Within r2SCAN+rVV10, Fddd TiGe2(010) on P63/mmc SrCuAs(0001) is found to have a shortest distance across of 3.13 Å and an interface dipole of 2.44 eV.

a hexagonal Ru(0001)/rhombohedral RbLuS2(0001) junction was studied in r2SCAN+rVV10, where its shortest distance across equals 3.38 Å and its interface dipole equals 3.60 eV.

a tetragonal Hf2Ge(112)/monoclinic Ta2O5(100) junction was studied in r2SCAN+rVV10, where its shortest distance across equals 2.05 Å and its interface dipole equals -1.41 eV.

Within r2SCAN+rVV10, P6/mmm TiB2(10-11) on P-4m2 Si3Ge(210) [diamond structure (310)] is found to have a shortest distance across of 2.03 Å and an interface dipole of -0.04 eV.

a cubic NdB6(111)/orthorhombic CsCuO(110) junction was studied in r2SCAN+rVV10, where its shortest distance across equals 3.30 Å and its interface dipole equals 2.32 eV.

Within r2SCAN+rVV10, Fm-3m Pt(111) on Pna21 MgGeN2(100) is found to have a shortest distance across of 2.10 Å and an interface dipole of 1.32 eV.

a CrB-type TaB(001)/hexagonal MoSe2(0001) junction was studied in r2SCAN+rVV10, where its shortest distance across equals 2.63 Å and its interface dipole equals -0.73 eV.

Within r2SCAN+rVV10, a TaN(10-10) (P-6m2)/tetragonal LaCuOS(001) junction is found to have a shortest distance across of 1.95 Å and an interface dipole of 0.99 eV.

an orthorhombic Ag3Sn(100)/cubic Mg2Ge(111) junction was studied in r2SCAN+rVV10, where its shortest distance across equals 2.69 Å and its interface dipole equals 1.57 eV.

a cubic NbN(100)/tetragonal InGaP2(112) [zincblende (110)] junction was studied in r2SCAN+rVV10, where its shortest distance across equals 2.57 Å and its interface dipole equals -1.85 eV.

Within r2SCAN+rVV10, an orthorhombic ScSi(010)/chalcopyrite CuAlTe2(110) junction is found to have a shortest distance across of 2.39 Å and an interface dipole of -1.99 eV.

Pm-3n Nb3Pt(100) on Ia-3d Y3Al5O12(100) was studied in r2SCAN+rVV10, where its shortest distance across equals 2.00 Å and its interface dipole equals 1.15 eV.

Pm-3m YB6(111) on P-3m1 HfSe2(0001) was studied in r2SCAN+rVV10, where its shortest distance across equals 2.71 Å and its interface dipole equals -0.80 eV.

an orthorhombic AuSn4(010)/tetragonal ZnF2(110) junction was studied in r2SCAN+rVV10, where its shortest distance across equals 2.58 Å and its interface dipole equals -0.93 eV.

a tetragonal Sn(100)/orthorhombic Ba2In2O5(100) junction was studied in r2SCAN+rVV10, where its shortest distance across equals 2.05 Å.

a hexagonal TaSi2(10-11)/tetragonal Ca4As2O(101) junction was studied in r2SCAN+rVV10, where its shortest distance across equals 2.60 Å and its interface dipole equals 2.31 eV.